Calculated properties

With r2SCAN+rVV10, we obtain for Sb4Te2S (R-3m) a Sb–Sb nearest-neighbor distance of 2.89 angstrom, a distance between the nearest antimony and sulfur atoms of 2.92 angstrom and a distance between the nearest antimony and tellurium atoms of 2.98 angstrom.